Simulation summary

[r2SCAN+rVV10] m-Hf0.5Zr0.5O2 (101) slab in vacuum (P21/c, 8 cation layers), 3 H2O adsorbed on each side of the slab per 41 Å² cell, alternating Hf and Zr cation planes (remark: not checked against measurements; sensitive to the arrangement of H; the k-mesh can miss a band edge): IP (average of both sides) = 6.15 eV, electron affinity E_vac − E_C (avg. of both sides) = 1.58 eV, calculated energy band gap (counting any surface states) = 4.56 eV
[r2SCAN+rVV10] free-standing α-Ga2O3(10-10) slab (corundum, R-3c) with 3 cation layers, orientation given in the axes of a 5.0 × 5.0 × 13.4 Å cell, both faces clean (remark: not checked against measurements; the film left that phase as it relaxed, and what it became depends on the search; the k-mesh can miss a band edge): ionisation potential referenced to the higher of the two faces' vacuum levels = 7.92 eV, ionization energy of the surface with the lower vacuum level = 7.26 eV, E_EA on the high-vacuum-level side of the film = 5.41 eV, EA (lower-vacuum-level face) = 4.74 eV, calculated energy band gap (counting any surface states) = 2.51 eV
[r2SCAN+rVV10] unsupported 6-cation-layer (010) slab cleaved from ferroelectric o-ZrO2 (Pca21), polar axis [001], bare (2×1) slab, 1 Sr on Zr sites and 1 oxygen vacancy per 54 Å², dopants in the 2nd cation layer (remark: not checked against measurements; the k-mesh can miss a band edge): depth of the valence band maximum below the vacuum level of the face near the dopants = 7.23 eV, energy from the valence band maximum to the vacuum level at the far face = 8.04 eV, electron affinity of the surface near the dopants = 3.24 eV, far-side electron affinity = 4.05 eV, calculated energy band gap (counting any surface states) = 3.99 eV
[r2SCAN+rVV10] 10-cation-layer free-standing (110) slab of NaCl-type AlN (Fm-3m), 2×2 slab, coverage of 2 HF per 46 Å² on each face (remark: not checked against measurements; sensitive to the arrangement of H; the k-mesh can miss a band edge): IP (average of both sides) = 5.01 eV, electron affinity E_vac − E_C (avg. of both sides) = 2.26 eV, calculated energy band gap (counting any surface states) = 2.75 eV
[r2SCAN+rVV10] a free-standing (100) film of 6 cation layers cut from polar orthorhombic (Pca21) HfO2, polar axis c, 1×2 cell, bare, doped with 1 Ce for Hf per 51 Å² cell, dopants in the outermost cation layer (remark: not checked against measurements; includes a lasting rearrangement of the host; the k-mesh can miss a band edge): depth of the valence band maximum below the vacuum level of the face near the dopants = 7.28 eV, energy from the valence band maximum to the vacuum level at the far face = 7.67 eV, electron affinity of the surface near the dopants = 5.38 eV, far-side electron affinity = 5.77 eV, calculated energy band gap (counting any surface states) = 1.90 eV
[HSE06 on r2SCAN+rVV10 geometries] unsupported 2-cation-layer (001) slab cleaved from ferroelectric o-ZrO2 (Pca21), polar direction [001], 1×2 periodicity, 1 O²⁻ relocated per 53 Å² cell (negative face → positive face, by as-cleaved polarity) (remark: not checked against measurements; the film left that phase as it relaxed, and what it became depends on the search; the k-mesh can miss a band edge): ionization energy at the positive polar face = 8.95 eV, ionisation energy I of the surface with negative bound charge = 8.95 eV, χ (P⁺ surface) = 3.63 eV, electron affinity (EA) on the face with negative polarisation charge = 3.63 eV
[one-shot HSE06 on r2SCAN+rVV10 orbitals and geometries] antipolar Pbca HfO2 (201) slab in vacuum (8 cation layers), reference cell for hkl: 10.0 × 5.2 × 5.0 Å, adsorbate loading per face: 6 H2O per 74 Å² (remark: this method missed its lab check; some molecules are loosely bound and turn easily; sensitive to the arrangement of H; the k-mesh can miss a band edge): ionization energy from the bulk VBM averaged over both surfaces = 7.55 eV
[one-shot HSE06 on r2SCAN+rVV10 orbitals and geometries] m-Hf0.5Zr0.5O2 (001) slab in vacuum (P21/c, 6 cation layers), Hf and Zr in alternate planes, 2×1 cell, bare, doped with 1 Zn for Hf and 1 O vacancy per 53 Å² cell, dopants in the outermost cation layer at the face with the lower vacuum level before doping (remark: not checked against measurements; the k-mesh can miss a band edge): ionisation energy at the face with the higher vacuum level before doping = 8.46 eV, IP (face with the lower vacuum level prior to doping) = 7.95 eV, EA, face with the higher undoped vacuum level = 3.24 eV, EA, face with the lower undoped vacuum level = 2.73 eV, calculated energy band gap (counting any surface states) = 5.22 eV
[r2SCAN+rVV10] m-Hf0.5Zr0.5O2 (111) slab in vacuum (P21/c, 6 cation layers), Y-doped on Hf sites, 2 Y and 1 O vacancy per 49 Å² cell, Hf and Zr alternating by plane, bare, dopants in the second cation layer (remark: not checked against measurements; the k-mesh can miss a band edge): depth of the valence band maximum below the vacuum level of the face near the dopants = 6.36 eV, energy from the valence band maximum to the vacuum level at the far face = 7.17 eV, electron affinity of the surface near the dopants = 2.55 eV, far-side electron affinity = 3.37 eV, calculated energy band gap (counting any surface states) = 3.80 eV
[one-shot HSE06 on r2SCAN+rVV10 orbitals and geometries] free-standing α-Al2O3(11-20) slab (corundum, R-3c) with 6 cation layers, nitrogen incorporated at both surfaces, 1 × (2 N replacing 3 O) per side in each 36 Å² surface cell, axes of the 4.8 × 4.8 × 13.0 Å cell (remark: this method missed its lab check; the k-mesh can miss a band edge): ionization energy from the bulk VBM averaged over both surfaces = 8.45 eV
[r2SCAN+rVV10] unsupported 6-cation-layer (111) slab cleaved from ferroelectric o-HfO2 (Pca21), polar axis c, 1 OH⁻ on the positive face and 1 H⁺ on the negative face, with 2 Gd for Hf and 1 O vacancy per 45 Å² cell, dopants in the outermost cation layer at the positive face (remark: not checked against measurements; includes a lasting rearrangement of the host; sensitive to the arrangement of H; the k-mesh can miss a band edge; 4f levels left out): ionization energy at the positive polar face = 5.95 eV, ionisation energy I of the surface with negative bound charge = 6.30 eV, χ (P⁺ surface) = 1.20 eV, electron affinity (EA) on the face with negative polarisation charge = 1.56 eV, calculated energy band gap (counting any surface states) = 4.74 eV
[one-shot HSE06 on r2SCAN+rVV10 orbitals and geometries] m-ZrO2 (-111) slab in vacuum (P21/c, 6 cation layers), clean, 1 Y-for-Zr substitution and 1 H interstitial per surface cell of 44 Å², dopants in the second cation layer (remark: not checked against measurements; the k-mesh can miss a band edge): depth of the valence band maximum below the vacuum level of the face near the dopants = 7.53 eV, energy from the valence band maximum to the vacuum level at the far face = 7.45 eV, electron affinity of the surface near the dopants = 2.55 eV, far-side electron affinity = 2.47 eV, calculated energy band gap (counting any surface states) = 4.98 eV
[r2SCAN+rVV10] unsupported 6-cation-layer (100) slab cleaved from ferroelectric o-Hf0.5Zr0.5O2 (Pca21), polar axis c, Hf and Zr in alternate planes, 1×2 cell, bare, doped with 1 Ce for Hf per 51 Å² cell, dopants in the outermost cation layer at the face with the lower vacuum level before doping (remark: not checked against measurements; the doped film is only metastable; includes a lasting rearrangement of the host; the k-mesh can miss a band edge): ionisation energy at the face with the higher vacuum level before doping = 7.59 eV, IP (face with the lower vacuum level prior to doping) = 7.04 eV, EA, face with the higher undoped vacuum level = 5.83 eV, EA, face with the lower undoped vacuum level = 5.28 eV, calculated energy band gap (counting any surface states) = 1.76 eV
[r2SCAN+rVV10] freestanding (101)-oriented tetragonal Hf0.5Zr0.5O2 (P42/nmc) thin film with a thickness of 6 cation layers, indexing cell 3.6 × 3.6 × 5.2 Å, Hf–Zr alternating-plane order, bare faces, 1 Be-for-Hf and 1 O vacancy per 45 Å² cell, dopants in the surface cation layer (remark: not checked against measurements; the doped film is only metastable; the k-mesh can miss a band edge): depth of the valence band maximum below the vacuum level of the face near the dopants = 6.53 eV, energy from the valence band maximum to the vacuum level at the far face = 6.62 eV, electron affinity of the surface near the dopants = 2.68 eV, far-side electron affinity = 2.77 eV, calculated energy band gap (counting any surface states) = 3.85 eV
[one-shot HSE06 on r2SCAN+rVV10 orbitals and geometries] antipolar Pbca Hf0.5Zr0.5O2 (001) slab in vacuum (6 cation layers), indices relative to a 10.0 × 5.2 × 5.1 Å cell, Hf and Zr ordered in alternate planes, without passivation, 1 Sr_Hf and 1 O vacancy per 53 Å² cell, dopants in the slab's central layers (remark: not checked against measurements; the doped film is only metastable; the k-mesh can miss a band edge): ionisation potential referenced to the higher of the two faces' vacuum levels = 8.11 eV, ionization energy of the surface with the lower vacuum level = 7.86 eV, E_EA on the high-vacuum-level side of the film = 2.94 eV, EA (lower-vacuum-level face) = 2.68 eV, calculated energy band gap (counting any surface states) = 5.17 eV
[r2SCAN+rVV10] free-standing (110)-cut membrane of rutile-structured TiO2 (P42/mnm) comprising 6 cationic layers, dopants in the second cation layer: 1 Zr for Ti in a bare 2×1 cell of 38 Å² (remark: not checked against measurements; the k-mesh can miss a band edge): depth of the valence band maximum below the vacuum level of the face near the dopants = 7.85 eV, energy from the valence band maximum to the vacuum level at the far face = 7.63 eV, electron affinity of the surface near the dopants = 5.48 eV, far-side electron affinity = 5.26 eV, calculated energy band gap (counting any surface states) = 2.36 eV
[HSE06 on r2SCAN+rVV10 geometries] a free-standing (100) film of 6 cation layers cut from cubic (fluorite, Fm-3m) CeO2, in-plane lattice relaxed, with areas as cut, bare (remark: not checked against measurements; the k-mesh can miss a band edge): IP (average of both sides) = 8.16 eV, electron affinity E_vac − E_C (avg. of both sides) = 4.94 eV, calculated energy band gap (counting any surface states) = 3.22 eV
[r2SCAN+rVV10] a free-standing (111) film of 6 cation layers cut from polar orthorhombic (Pca21) Hf0.5Zr0.5O2, polar axis c, Hf and Zr in alternate planes, 1×2 cell, with 2 × (OH⁻ added on the positive face and H⁺ added on the negative face), doped with 2 La for Hf and 1 O vacancy per 91 Å² cell, dopants in the middle layers (remark: not checked against measurements; sensitive to the arrangement of H; the k-mesh can miss a band edge): ionization energy at the positive polar face = 6.54 eV, ionisation energy I of the surface with negative bound charge = 5.91 eV, χ (P⁺ surface) = 2.67 eV, electron affinity (EA) on the face with negative polarisation charge = 2.04 eV, calculated energy band gap (counting any surface states) = 3.87 eV
[one-shot HSE06 on r2SCAN+rVV10 orbitals and geometries] unsupported 6-cation-layer (001) slab cleaved from ferroelectric o-ZrO2 (Pca21), polar axis c, 1×2 cell, with 2 × (OH⁻ added on the positive face and H⁺ added on the negative face), doped with 1 La for Zr and 1 interstitial H per 53 Å² cell, dopants in the middle layers (remark: not checked against measurements; sensitive to the arrangement of H; the k-mesh can miss a band edge): ionization energy at the positive polar face = 7.57 eV, ionisation energy I of the surface with negative bound charge = 7.71 eV, χ (P⁺ surface) = 2.39 eV, electron affinity (EA) on the face with negative polarisation charge = 2.52 eV, calculated energy band gap (counting any surface states) = 5.18 eV
[r2SCAN+rVV10] m-HfO2 (-111) slab in vacuum (P21/c, 6 cation layers), with 2 H2O taken up on each face, doped with 1 Si for Hf per 44 Å² cell, dopants in the second cation layer (remark: not checked against measurements; sensitive to the arrangement of H; the k-mesh can miss a band edge): depth of the valence band maximum below the vacuum level of the face near the dopants = 5.86 eV, energy from the valence band maximum to the vacuum level at the far face = 6.55 eV, electron affinity of the surface near the dopants = 1.35 eV, far-side electron affinity = 2.04 eV, calculated energy band gap (counting any surface states) = 4.51 eV
[one-shot HSE06 on r2SCAN+rVV10 orbitals and geometries] a free-standing (0001) film of 6 cation layers cut from hexagonal (P-3m1) La2O3, indexed on a 3.9 × 3.9 × 6.1 Å cell, 2×2 cell, bare, doped with 1 Lu for La per 53 Å² cell, dopants in the second cation layer (remark: not checked against measurements; the k-mesh can miss a band edge; 4f levels left out): depth of the valence band maximum below the vacuum level of the face near the dopants = 6.26 eV, energy from the valence band maximum to the vacuum level at the far face = 6.21 eV, electron affinity of the surface near the dopants = 0.92 eV, far-side electron affinity = 0.87 eV, calculated energy band gap (counting any surface states) = 5.34 eV
[r2SCAN+rVV10] unsupported 6-cation-layer (001) slab cleaved from ferroelectric o-Hf0.5Zr0.5O2 (Pca21), P ∥ c, Hf/Zr layer-ordered, 1×2 supercell, passivated by 2 OH⁻ on the +P face and 2 H⁺ on the −P face, 2 In_Hf + 1 V_O per 53 Å², dopants in the central layers (remark: not checked against measurements; sensitive to the arrangement of H; the k-mesh can miss a band edge): ionization energy at the positive polar face = 6.79 eV, ionisation energy I of the surface with negative bound charge = 7.09 eV, χ (P⁺ surface) = 2.65 eV, electron affinity (EA) on the face with negative polarisation charge = 2.95 eV, calculated energy band gap (counting any surface states) = 4.14 eV
[one-shot HSE06 on r2SCAN+rVV10 orbitals and geometries] 7-cation-layer free-standing (0001) slab of hexagonal wurtzite AlN (P63mc), p(2×2), +P face capped with 3 OH⁻ and −P face with 3 H⁺, 1 Sc on Al sites per 33 Å², dopants in the central layers (remark: not checked against measurements; sensitive to the arrangement of H; the k-mesh can miss a band edge): ionization energy at the positive polar face = 6.02 eV, ionisation energy I of the surface with negative bound charge = 4.22 eV, χ (P⁺ surface) = 2.62 eV, electron affinity (EA) on the face with negative polarisation charge = 0.82 eV, calculated energy band gap (counting any surface states) = 3.40 eV
[one-shot HSE06 on r2SCAN+rVV10 orbitals and geometries] free-standing (0001) film of 6 cation layers cut from hexagonal (P-3m1) La2O3, Miller indices for a 3.9 × 3.9 × 6.1 Å cell, 2×2 supercell, unpassivated, 2 Sr_La + 1 V_O per 53 Å² cell, dopants in the central layers (remark: not checked against measurements; the k-mesh can miss a band edge): ionisation potential referenced to the higher of the two faces' vacuum levels = 6.40 eV, ionization energy of the surface with the lower vacuum level = 6.19 eV, E_EA on the high-vacuum-level side of the film = 1.57 eV, EA (lower-vacuum-level face) = 1.36 eV, calculated energy band gap (counting any surface states) = 4.84 eV